First-principles data

| Compound | Space group | Method | E_vac − EF [eV] |
|---|---|---|---|
| (001)-oriented AsPdZr surface | No. 59 | r2SCAN meta-GGA | 3.87 |